Simulation summary

| crystal | method | activation barrier from the adsorbed reactant [eV] |
|---|---|---|
| bond scission of adsorbed MoO(C6H6) that gives Mo(C6H6)* and O* on molybdenum (111) | RPBE//rev-vdW-DF2 | 0.62 |